Simulation summary

Task: estimate the r2SCAN+rVV10 result for the (10-10) surface of MoCo5 [P-62m] (11.3 Å film) (remark: doubtful).
Answer: γ_surf 3.0 J/m2

Q: What does r2SCAN+rVV10 give for TlCuBiCl₆(100) [C2, #5] (3.5 Å film) (remark: doubtful: it includes the strain energy of another functional's geometry)?
A: The γ_surf is 0.2 J/m2.

Task: estimate the MACE-MPA-0 (machine-learned potential) result for hR6-CaSi₂(112̄0) (7.7 Å film).
Answer: γ_surf 0.9 J/m2

Q: What does PBEsol give for Ca₃MnGa₃Ge₂(101̄0) [P6̄2m, #189] (6.0 Å film)?
A: The γ_surf is 1.1 J/m2.

Q: What does r2SCAN+SOC give for Ca₃AgIn₂(110) [P4/mmm, #123] (7.8 Å film) (remark: doubtful: it includes the strain energy of another functional's geometry)?
A: The γ_surf is 0.7 J/m2.

Q: What does PET-MAD-S 1.6 (machine-learned potential) give for TaVB₃(001) [Cmcm, #63] (9.1 Å film)?
A: The γ_surf is 3.3 J/m2.

Task: estimate the PET-OMat-S (machine-learned potential) result for Pd₃Al(101) [I4/mcm, #140] (8.9 Å film).
Answer: γ_surf 1.3 J/m2

Q: What does PBEsol give for SrCo₂N₂(100) [I4/mcm, #140] (9.0 Å film)?
A: The γ_surf is 2.2 J/m2.

Q: What does r2SCAN give for RhPdAs(100) [P4/nmm, #129] (3.9 Å film)?
A: The γ_surf is 1.3 J/m2.

Q: What does PET-MAD-S 1.6 (machine-learned potential) give for Hf₃NbAl₂(101̄0) [P3̄m1, #164] (8.3 Å film)?
A: The γ_surf is 2.2 J/m2.

Q: What does r2SCAN+rVV10 give for alpha-LiNbWO₆(100) (7.0 Å film) (remark: doubtful: it includes the strain energy of another functional's geometry)?
A: The γ_surf is 1.2 J/m2.

Q: What does rigid-ion Morse (force field) give for ilmenite-type ZnSnO₃(0001) (4.7 Å film)?
A: The γ_surf is 0.8 J/m2.

Q: What does r2SCAN+rVV10 give for NbO₂(001) [P2₁/c, #14] (10.1 Å film) (remark: doubtful: it includes the strain energy of another functional's geometry)?
A: The γ_surf is 1.3 J/m2.

Q: What does LDA (VWN) give for MoPt(101) [P4/mmm, #123] (11.3 Å film) (remark: doubtful: it includes the strain energy of another functional's geometry)?
A: The γ_surf is 2.7 J/m2.

Q: What does PET-OMAD-S (machine-learned potential) give for CdHgZn₃Te₅(010) [Cm, #8] (6.6 Å film)?
A: The γ_surf is 0.3 J/m2.

Task: estimate the PET-MAD-S 1.6 (machine-learned potential) result for MgY₄In₃(100) [I4/mmm, #139] (7.9 Å film).
Answer: γ_surf 1.0 J/m2

Q: What does r2SCAN give for SrCaSi₄(112̄0) [P3̄m1, #164] (5.9 Å film)?
A: The γ_surf is 0.8 J/m2.

Q: What does vdW-DF-cx give for TiAl₅(010) [C2/m, #12] (12.8 Å film) (remark: doubtful: it includes the strain energy of another functional's geometry)?
A: The γ_surf is 1.1 J/m2.

Q: What does SCAN+rVV10 give for the (110) surface of Ba2MgAu [P4/mmm] (11.4 Å film) (remark: doubtful: it includes the strain energy of another functional's geometry)?
A: The γ_surf is 0.5 J/m2.

Q: What does r2SCAN give for IrSnSe(010) [P2₁/c, #14] (9.5 Å film)?
A: The γ_surf is 1.2 J/m2.

Q: What does TM give for Ti₃Pt₃Ge₂Si(100) [Imm2, #44] (4.2 Å film) (remark: doubtful: it includes the strain energy of another functional's geometry)?
A: The γ_surf is 2.2 J/m2.

Task: estimate the r2SCAN+SOC result for the (010) surface of HfZr2Rh3 [Immm] (8.7 Å film) (remark: doubtful: it includes the strain energy of another functional's geometry).
Answer: γ_surf 2.1 J/m2

Q: What does revTPSS give for Al₂GaPAs₂(010) [Imm2, #44] (11.9 Å film) (remark: doubtful: it includes the strain energy of another functional's geometry)?
A: The γ_surf is 0.8 J/m2.

Q: What does HSE06 give for the (111) surface of Y6In2C [Fm-3m] (16.8 Å film) (remark: doubtful: it includes the strain energy of another functional's geometry)?
A: The γ_surf is 1.0 J/m2.